{"compound": "HfSb (hafnium antimonide)", "space_group": "#63", "method": "vdW-DF3-opt2", "enthalpy of formation [eV/atom]": -0.6}